Simulation summary

Task: estimate the r2SCAN + defect scattering theory result for Al<sub>3</sub>Lu (Pm-3m, #221) (remark: not checked against measurements; this defect holds the excess only above a site fraction of about 7e-08 at 400 °C).
Answer: off-stoichiometry residual resistivity coefficient per at.% Lu excess, for Lu atoms occupying Al sites at low defect concentration 17.1 μΩ cm